Compound	Space group	Method	Remark	Result
CuTaTi	P4/nmm, #129	PET-OMat-S (machine-learned potential)	-	lowest optical phonon at the zone centre (negative if imaginary) 94.30 cm⁻¹
CrTiN2	C2/m, #12	HSE06 hybrid DFT	doubtful	net magnetic moment 0.50 μB/atom